First-principles data

[DFT-PBEsol] Fr2RbBiF6 (francium rubidium bismuth fluoride) in Fm-3m: average high-frequency dielectric constant = 2.502, n_avg (long-wavelength limit, mean over directions) = 1.582, optical birefringence (extraordinary minus ordinary) = 0.000
[DFT-r2SCAN] YInSi2O7 in C2: bulk modulus = 153 GPa
[optB86b-vdW] Ca-Zn-Al-Ga compound Ca2Zn4AlGa3 in C222 (remark: doubtful: it includes the strain energy of another functional's geometry): E_f = -0.34 eV per atom
[DFT (LDA)] Ga5As4Sb in I-4m2: average volume per atom = 23.1 Å³ per atom
[PET-OMAD-S (machine-learned potential)] GaAl2B2Sb5 in Imm2: average volume per atom = 24.0 Å³ per atom
[DFT-r2SCAN] Cu3Au-type PtNi3, ε_biax = +1.5% in the (001) plane (remark: without LO-TO splitting): highest optical phonon frequency at Γ = 249 cm⁻¹
[DFT (LDA)] Ag2IrNiCu2Al2 in P-4m2 (remark: doubtful: it includes the strain energy of another functional's geometry): E_f = -0.14 eV per atom
[vdW-DF-cx] Th4N4I3Br in I4mm: average volume per atom = 24.6 Å³ per atom
[SevenNet-l3i5 (machine-learned potential)] LuVSe4 (lutetium vanadium selenide) in I41/a (remark: doubtful: the cell is unstable against strain in DFT): elastic stiffness c11 = 91.79 GPa, elastic stiffness c12 = 66.25 GPa, elastic stiffness c13 = 46.39 GPa, elastic stiffness c33 = 59.22 GPa, elastic stiffness c44 = 4.07 GPa
[LDA (VWN)] LaTaC2 in R-3m: electronic DOS in a window of about ±0.2 eV centered on the Fermi energy = 0.275 states/eV per atom, mean carrier speed at the Fermi energy = 4.243 10⁵ m/s
[DD-PBE0] NaAlAsH in P63mc, +2% uniaxial strain along [11-20]: computed VBM–CBM gap = 2.79 eV
[DFT-HSE06] NaIrF6 in R-3, +3% uniaxial strain along [1-100]: magnetization M = 0.25 μB per atom
[DFT-HSE06] HfTiGe2O8 in I-4, keeping the HfZrGe2O8 lattice: computed VBM–CBM gap = 4.10 eV
[PET-MAD-S 1.6 (machine-learned potential)] Li3ScAs2 (lithium scandium arsenide) in P-3m1: bulk modulus = 58 GPa
[DFT-PBEsol] Mg6In2N (magnesium indium nitride) in Fm-3m: E_f = -0.29 eV per atom
[PET-OMAD-S (machine-learned potential)] Ti-Ag-Ga compound Ti3Ag2Ga in P4/mmm: arithmetic mean of the Voigt and Reuss shear moduli = 41.42 GPa, Young's modulus (Voigt–Reuss–Hill average) = 111.2 GPa, elastic stiffness c11 = 150.8 GPa, elastic stiffness c12 = 96.93 GPa, elastic stiffness c13 = 99.04 GPa, elastic stiffness c33 = 171.1 GPa